Computed values

We ran GGA-PBEsol on RuPtNi<sub>2</sub>Ge<sub>2</sub> (ruthenium platinum nickel germanide) (space group P4mm, tetragonal) and found that its DOS near E<sub>F</sub> (about ±0.2 eV) is 0.894 states/eV per atom, its spin polarization ratio near the Fermi energy is -4.27 % and its largest atomic spin magnetic moment is 0.185 Bohr magnetons.